{"compound": "iridium", "space_group": "Fm-3m, no. 225", "system": "randomly placed Ti atoms on Ir sites, 2.9 for every 100 atomic sites of the perfect crystal", "method": "LDA on PBEsol geometries", "Fermi-level DOS per atom [states/(eV atom)]": 0.87}
{"compound": "Ni2Al3", "space_group": "P-3m1, no. 164", "system": "free-standing 0.85 nm diameter [2-1-10] nanowire, 17-atom Al10Ni7 repeat unit", "method": "PBEsol on rescaled r2SCAN geometries", "Fermi-level DOS per atom [states/(eV atom)]": 0.639}
{"compound": "tungsten carbide", "space_group": "P-6m2, no. 187", "system": "randomly placed Ru atoms on W sites, 6% of W sites, equivalent to 2.9 per 100 total lattice sites", "method": "LDA on PBEsol geometries", "Fermi-level DOS per atom [states/(eV atom)]": 0.13}
{"compound": "Cu", "space_group": "Fm-3m", "system": "randomly placed Ag atoms on Cu sites, 5.8 per 100 lattice sites", "method": "PBEsol", "Fermi-level DOS per atom [states/(eV atom)]": 0.31}
{"compound": "Cu3Al", "space_group": "Pmmn, no. 59", "system": "free-standing 0.64 nm thick (010) film, a shorter than b, 5 atomic layers, Al/Cu-terminated on both faces", "method": "r2SCAN", "Fermi-level DOS per atom [states/(eV atom)]": 0.443}
{"compound": "PtAl", "space_group": "P2_13, no. 198", "system": "free-standing 1.22 nm thick (100) film, 10 atomic planes, top and bottom both Al/Pt-terminated, each 0.92 Å from the next Al/Pt layer inward as cut, ordered overlayer of 4.2 N adatoms per nm² on the upper surface", "method": "r2SCAN", "remark": "the adsorbed layer is unstable against desorbing as molecules", "electronic density of states D(EF) per atom of the conducting material [states/(eV atom)]": 0.197}
{"compound": "RuAl", "space_group": "Pm-3m", "system": "randomly placed Ta atoms on Al sites, 6.1 per 100 lattice sites, or 12% of the Al sites", "method": "r2SCAN on PBEsol geometries", "Fermi-level DOS per atom [states/(eV atom)]": 0.69}
{"compound": "amorphous Ru72Mo18N10", "system": "melt-quenched", "method": "PBEsol", "remark": "a learned potential made the glass", "DOS(EF) [states/(eV atom)]": 0.85}
{"compound": "scandium monosilicide", "space_group": "Cmcm, no. 63", "system": "randomly placed Si vacancies, 12% of Si sites or 6.2 defects per 100 total sites, initial magnetic moments parallel", "method": "LDA on PBEsol geometries", "remark": "from only two cells; relaxed without spin", "Fermi-level DOS per atom [states/(eV atom)]": 0.68}